HSE gives Cs3FrI4 (Cmmm) a calculated band-gap energy of 4.75 eV.